First-principles data

r2SCAN predicts that CuMo₂Ti₃ in No. 123 has a crystallographic density D_x of 7.209 g/cm^3, a mean nearest-neighbour (NN) spacing of 2.685 Å, a length of lattice vector a of 3.176 Å, a c-axis lattice parameter of 9.114 Å and a mean bond length between the Cu site and its 14 nearest neighbours of 2.887 Å.
r2SCAN predicts that HgZn₆S₆Se in No. 160 has a length of lattice vector a of 3.881 Å, a c-axis lattice parameter of 67.09 Å, a crystallographic density D_x of 4.920 g/cm^3 and a mean nearest-neighbour (NN) spacing of 2.347 Å.
r2SCAN gives SrMgAl4 in P6/mmm (-2% uniaxial strain along [11-20]) (remark: doubtful: the k-mesh, or the interpolation on it, may be too coarse) an E_strained − E_unstrained of -0.797 meV/atom and a σ_uniaxial (tensile > 0) of -0.282 GPa.
r2SCAN predicts that Al₃Cu₃NbTa in No. 99 (remark: without LO-TO splitting) has a highest phonon wavenumber at q = 0 (without LO–TO splitting) of 351 cm-1.
rVV10 gives SnNI in P4/nmm a density of states within about 0.2 eV of the Fermi energy of 0.726 states/eV per atom.
PBEsol gives NbTiP₂ in No. 164 (constrained to the TiWP₂ lattice) a room-temperature resistivity of 25.0 μΩ·cm.
r2SCAN gives Cu2Sc2S3Te in C2 a formation energy of -1.28 eV atom⁻¹.
optB86b-vdW+SOC gives PtMn₂Ge in No. 123 (under uniaxial strain of -1.2% in the [100] direction) a density of states within about 0.2 eV of the Fermi energy of 0.831 states/eV per atom, a largest on-site spin moment of 3.046 μB and a maximum absolute m_orb over all atomic sites of 0.040 μB.